According to r²SCAN+U, NiLiGeO4 [Imma] has an electron effective mass m_e* along the b direction of 1.6 mₑ, an electron effective mass m_e* along the a direction of 2.7 mₑ and a m_e*[001] of 2.9 mₑ.
According to r²SCAN+rVV10, AgBiSe2 (silver bismuth selenide) [P-3m1] has a stiffness coefficient c11 of 93.7 GPa, a stiffness coefficient c12 of 49.5 GPa, a stiffness coefficient c13 of 49.7 GPa, a stiffness coefficient c33 of 102 GPa, a stiffness coefficient c44 of 15.1 GPa and a stiffness coefficient c14 of 5.9 GPa.
According to r2SCAN, YZrP2 [P4/mmm] has an Y-site V_zz of 0.45 ×10²¹ V/m², an EFG asymmetry (Y) of 0.00, a Zr-site V_zz of -1.64 ×10²¹ V/m², an EFG asymmetry (Zr) of 0.00, a Zr NQCC (absolute value) of 6.97 MHz and a highest NQR transition frequency for Zr of 2.09 MHz.
According to r²SCAN+rVV10, BiIn2Sb [P-4m2] has a CIE 1976 lightness of 69, a CIELAB a* of 2, a CIELAB b* (+ yellow, − blue) of 3 and a C* of 4.